DFT results

formula & space group & functional & remark & formation enthalpy [eV atom⁻¹] \\
\hline
B7N6P & R3m, No. 160 & LDA & doubtful: it includes the strain energy of another functional's geometry & -1.2 \\